Calculated properties

Formula	System	Functional	Remark	First-order estimate of the voltage applied to the top electrode for equal stability of both polarities [V]
a shorted capacitor of tetragonal (P4mm) PbTiO3 (001) between TiN(001) electrodes	16 cation planes thick, ending in TiO2 below and PbO above, rock-salt TiN strained to fit the film, abrupt single-domain model	r2SCAN+rVV10	not checked against measurements; the electrode is strained by up to 8.1%; carriers spilled into the film in r2SCAN+rVV10, so barriers and fields reflect a pinned band edge, not the interface	-1.10
(001)-oriented ferroelectric BaTiO3 film (P4mm) sandwiched between short-circuited cobalt-terminated CoAl(001) electrodes	16 cation planes thick, ending in TiO2 below and BaO above, CsCl-type CoAl strained to fit the film, abrupt single-domain model	r2SCAN+rVV10	not checked against measurements; carriers spilled into the film in r2SCAN+rVV10, so barriers and fields reflect a pinned band edge, not the interface	0.03
TiC(001)/P4mm-BaTiO3(001)/TiC(001) capacitor under short-circuit boundary conditions	16 cation planes thick, ending in TiO2 below and BaO above, rock-salt TiC strained to fit the film, abrupt single-domain model	r2SCAN+rVV10	not checked against measurements; the electrode is strained by up to 8.2%; carriers spilled into the film in r2SCAN+rVV10, so barriers and fields reflect a pinned band edge, not the interface	-0.79